First-principles data

- La5As4Sb (space group I4/mmm): PET-OMat-S (machine-learned potential) modulus of rigidity (Hill average) 33.59 GPa, aggregate Young's modulus Y (VRH) 85.23 GPa, elastic modulus C11 102.8 GPa, elastic modulus C12 57.67 GPa, elastic modulus C13 22.46 GPa, elastic modulus C33 141.9 GPa
- La2Pd4Pt2Al (space group C2/m), +2.4% axial strain in the [001] direction: DFT-PBEsol V/N 19 Å3/atom